Compound  Space group  System  Method  Result  measured
TiNbCP  P4/mmm  -  PBEsol  density of states within about 0.2 eV of the Fermi level 0.492 states/eV per atom; mean Fermi velocity 5.978 10⁵ m/s; shear modulus (Hill average) 131.6 GPa; Young's modulus (Hill average) 327.4 GPa; elastic constant C11 396.9 GPa; elastic constant C13 70.35 GPa  -
zinc-blende AlP  F-43m  +0.8% uniaxial strain along [001]  GW (G0W0 from PBE)  calculated smallest direct gap 4.174 eV  unstrained AlP (F-43m): smallest direct gap = 3.6 eV (298 K, at zone centre)
CdHgS2  Cm  -  PBEsol  bulk modulus 61 GPa  -
As4MgNa4Zn3  #121  -  PET-OMAD-S (machine-learned potential)  energy of formation -0.46 eV/atom  -